Calculated properties

r²SCAN run on orthorhombic Nb5Ni (space group Cmmm) finished: 4d-projected electron count per Nb site in the occupied bands = 4.3, occupied Nb 4d band centre relative to EF = -2.01 eV, 3d-projected electron count per Ni site in the occupied bands = 8.7, occupied Ni 3d band centre relative to EF = -2.21 eV